DFT results

Formula & Space group & Functional & Average formation energy E$_f$ for a vacancy set [eV] \\
\hline
Mn$_3$FeGa$_4$ & P4/mmm & DFT (r2SCAN) & 0.77 \\
Ru$_5$Si$_3$ & Pbam & DFT (r2SCAN) & 1.38 \\
WNi$_2$ & Immm & DFT (r2SCAN) & 2.21 \\
Pd$_5$Al$_6$ & Immm & DFT (r2SCAN) & 0.80 \\